clean (110) surface of molybdenum, reaction Mo(CO)6 → Mo(CO)5* + CO* at a full inhibitor layer of octylphosphonic acid (bound by OctPO3H2 → PC8H18O3* + ½ H2; 5.9 per nm²), cell footprint 1.54 nm², gas pressure set to 10 Pa by transition-state theory on rev-vdW-DF2//r2SCAN+rVV10 (remark: not checked against measurements; from a constrained structure, not a true saddle; the inhibitors move aside, over an unknown barrier; with estimated vibrations) => log k (base 10, k in s⁻¹) for the surface reaction from the adsorbed state at 250 °C -125.7
distorted cubic TaN(100), bare, reaction MoO2Cl2 → MoO2Cl* + Cl* at a full inhibitor layer of aniline (bound by aniline → C6H6N* + ½ H2; 3.9 per nm²), cell footprint 1.54 nm², gas pressure set to 10 Pa by transition-state theory on optB88-vdW//r2SCAN+rVV10 (remark: not checked against measurements; a surface atom is drawn up, over an unknown barrier; from a constrained structure, not a true saddle; its electronic state is in doubt; the adsorbed precursor is ionized, so this holds only at about one per cell; the ideal slab's distortion is peculiar to this cell; the top may be a constrained point on the way into the layer; with estimated vibrations) => log k (base 10, k in s⁻¹) for the surface reaction from the adsorbed state at 400 °C 5.5